DFT results

When C on W's site in 2H-WSe2 [P63/mmc] is calculated with DD-RSH-CAM, the nearest-neighbour C–Se distance, charge state +1 is 1.94 Å, the carbon displacement from the lattice site in the +1 charge state is 1.31 Å, the nearest-neighbour C–Se distance, charge state 0 is 1.95 Å, the carbon displacement from the lattice site in the 0 charge state is 1.34 Å, the nearest-neighbour C–Se distance, charge state -1 is 1.95 Å and the carbon displacement from the lattice site in the -1 charge state is 1.32 Å.